Computed values

polar Pca2₁ ZrO₂ with anion-site N at 3.12% and charge-compensating O vacancies at 1.56% of the O sites, (001) film at +2% biaxial strain, Zr32O61N2 cell, lowest unconstrained path found for polarization reversal in 32 formula units
functional: r2SCAN+rVV10
remark: not checked against measurements; the path passes a structure below both polar states
polarization switching barrier: 18.8 meV per formula unit

carborundum (space group No. 216), interstitial Na at the perfect screw dislocation, Burgers vector 1/2⟨110⟩, line along ⟨110⟩, core structure: glide set, reconstructed with a double period, one defect per 12.3 Å of line
functional: dielectric-dependent r2SCAN hybrid on r2SCAN geometries
remark: the same calculation in r2SCAN missed its lab check in Si
defect–dislocation binding energy for q = +1, positive for attraction: 3.55 eV

amorphous indium zinc oxide with an atomic In:Zn ratio of 1:2, Zn atom (neighbours O at 1.92, 1.93 and 1.94 Å; H at 1.64 Å; nearest metal In at 2.92 Å; 1.64 Å from the defect) at an O vacancy holding one H (charge +1; as H on metal; the missing O was bonded to 2 In and 1 Zn; nearest metals Zn at 1.8 Å, In at 2.0 Å, In at 2.3 Å, In at 3.2 Å and Zn at 3.5 Å)
functional: DFT-r2SCAN
remark: not checked against measurements; a learned potential made the glass; without the cell's charged background, about 0.2 eV higher per unit of positive charge; with the core hole its sign may differ
Zn 1s binding energy shift in the initial-state approximation, relative to the Zn mean in the pristine film: 0.63 eV
initial-state contribution to the Zn 1s binding energy shift, referenced to the same atom with no defect present: 1.07 eV

alpha-germanium, point defect Pd(Ge), net spin 1 μB at charge +1 and 0 μB at charge 0
functional: DFT-HSE06
remark: the spin is unsure; such values missed their lab check
FWHM at 0 K of the luminescence from electron capture by a centre of charge +1: 0.09 eV

aqueous Ga(OH)₂(H₂O)-AsH₂ + OH⁻ reaction (Ga–As cleavage, GaAs cluster model), no further explicit waters, etchant at 1 mol/L, hydrolysis
functional: DLPNO-CCSD(T)/CBS//B3LYP-D4 plus ωB97M-V/SMD solvation
remark: this method missed its lab check; the metal has fewer neighbors than in many solids, so may react far more easily than its film; the metal may hold too few waters; with so few waters the barrier may be far off; ωB97M-V's barriers on metals are below measured ones
log₁₀(k_TST/s⁻¹) per bond (25 °C, [etchant] = 1 M): -4.7

amorphous InGaZnO4 with 6.9 OH per nm², surface O atom (bonded to Zn and Ga, and to Ga of the adsorbate; 0.5 Å below the adsorbate-free surface's top heavy atom) beside intact adsorbed Ga(NMe2)3, coverage 0.86 per nm²
functional: HSE06 ΔSCF on r2SCAN+rVV10 geometries
remark: its lab check passed, but had no case like this; one small patch, and a learned potential made the glass; the surface is metastable, as it has a lower form; a bond of the surface opens
O 1s core-level binding energy (CLBE, from the surface's pre-adsorption vacuum level, aligned to one measured peak): 535.03 eV
O 1s binding energy shift relative to the substrate peak: 0.49 eV

monoclinic hafnium dioxide, Lu(Hf)-Cuᵢ complex, charge -1, spin 1/2, about C1 symmetry, nucleus: Cu with 4 O at 1.96 to 2.34 Å, 3 Hf at 2.59 to 2.74 Å and 1 Lu at 2.64 Å, part of the defect and with the most spin
functional: PBEsol on HSE06 geometries
remark: transition-metal guests' couplings missed their lab check; this charge is never the stable one
Fermi contact contribution to the ⁶³Cu hyperfine coupling: 1873 MHz
⁶³Cu anisotropic hyperfine constant b (A∥ = a + 2b): 37.4 MHz

reaction Al(CH3)2Cl* → Al(CH3)Cl* + CH3* on Al-terminated RuAl(100) precovered with 3.1 (Cp) per nm², 1.61 nm² cell
functional: harmonic transition-state theory on optB88-vdW//rev-vdW-DF2
remark: the same calculation in rev-vdW-DF2 missed its lab check on clean surfaces' barriers; the saddle has no imaginary mode on a rigid slab; may be too fast, as any rise to the separated fragments isn't counted
log10 of the forward rate constant in s⁻¹ at 200 °C: -0.7
log10 of the forward rate constant in s⁻¹ at 300 °C: 1.4
log10 of the forward rate constant in s⁻¹ at 400 °C: 2.9

wurtzite GaN (space group P63mc), Cd on Ga's site next to Cd on Ga's site, charge -1, spin 1/2, about Cs symmetry, nucleus: Ga with 4 N at 1.92 to 1.96 Å, 4.59 Å from the atom with the most spin, mean of 2 alike
functional: PBEsol on HSE06 geometries
⁶⁹Ga quadrupole coupling constant: -8.48 MHz
net unpaired spin inside the atomic Voronoi polyhedron: 0.001 electrons

reconstructed β-Si₃N₄(0001) surface, free of adsorbates, one impact of a neutral 25 eV H atom, incident along the normal, on a line that passes 1.78 Å from N 0.8 Å below the top and 0.46 Å from Si 1.9 Å below the top, slab at 0 K, at the moment of the greatest force on the projectile
functional: r2SCAN+rVV10 on r2SCAN geometries
remark: not checked against measurements; one trajectory, not a mean
potential energy with respect to the substrate at rest and the projectile at infinite separation: 16.55 eV

a-HfO₂/a-InGa₃Zn₂O₈ stack, O atom (bonded to 3 Ga at 1.93 to 2.04 Å; 3.7 Å from the defect's centre; 4.0 Å into the amorphous InGa3Zn2O8 from the other interface) at an O vacancy with added 2 H (charge +4; 6.2 Å into the amorphous InGa3Zn2O8 from the interface) in a stack
functional: HSE06 ΔSCF
remark: atoms' shifts narrowly missed their lab check; one small model of the interface; includes a wider rearrangement of the stack; atoms move off their sites; the passivant doesn't stay bonded at the defect
O 1s core-level shift relative to the same atom in the defect-free structure: 1.01 eV

As₂Se₃ in the amorphous state, reaction As-Se + NH3 → As-NH2 + H-Se of one molecule with one As-Se bond, at one 2.5 Å bond picked as typical, with the attacked As bonded to 3 Se, and the leaving Se to 2 As at an angle of 88° to the bond
functional: rev-vdW-DF2 on r2SCAN+rVV10 geometries
remark: barely checked against measurements; a learned potential made the glass; probably about 0.2 eV too low, to judge by coupled cluster on molecules; the attacked bond doesn't fully break
E(TS) − E(free molecule) − E(empty glass): 1.15 eV
E_act with respect to the molecule's most favorable state next to the bond: 1.10 eV